First-principles data

Task: estimate the DFT (r2SCAN) result for an Al substitutional on Si in β-yttrium disilicate (No. 12) (with 25% aluminum).
Answer: M_tot per cell 1.001 μ_B and max. atomic spin moment ms 0.355 μ_B

Q: What does DFT (LDA) give for monoclinic ordered In0.5Ga0.5As0.125P0.875 (No. 6)?
A: The directional harmonic mean hole mass ⟨1/mh*⟩⁻¹ is 0.131 m_e.